According to r2SCAN on HSE06 geometries, a pair made of Al-site Zn and Al-site Zr in corundum (alumina) (charge +1, spin 1/2, about C1 symmetry, nucleus: Al with 6 O at 1.82 to 2.00 Å, 1.86 Å from the atom with the most spin) has a ²⁷Al CQ of -2.88 MHz and an atomic spin population (Voronoi partitioning) of -0.007 electrons.
According to DD-PBE0 on HSE06 geometries, Al-site Os in aluminum nitride (charge 0, spin 1/2, about Cs symmetry, nucleus: Al with 4 N at 1.86 to 1.89 Å, 3.12 Å from the atom with the most spin, mean of 2 alike) has a ²⁷Al CQ of -2.14 MHz and an atomic spin population (Voronoi partitioning) of 0.012 electrons.